Formula  Functional  Interface distance d_int [angstrom]
Ag(001) on a SnO₂(101) (rutile structure) substrate  r²SCAN+rVV10  1.98
Pd(111) on GaN(11−20) (wurtzite structure)  r²SCAN+rVV10  1.97
Cr(110) on an YTaO₄(010) (M′-fergusonite structure) substrate  r²SCAN+rVV10  1.46
Ta(110) on a C(0001) (graphite structure) substrate  r²SCAN+rVV10  2.07
CoAl(110) on BaO(110) (rock salt structure)  r²SCAN+rVV10  2.46